bilayer of a-HfO2 on top of a-Al2O3, Hf atom (bonded to 1 H at 1.90 Å and 5 O at 2.04 to 2.16 Å; bonded to the added H; 1.5 Å into the amorphous HfO2 from the interface) at an O vacancy with added H (charge +1; 0.5 Å into the amorphous HfO2 from the interface) in a stack / HSE06 (remark: one small model of the interface; includes a wider rearrangement of the stack; atoms move off their sites) / net charge on Hf from ground-state IAO population analysis 1.48 e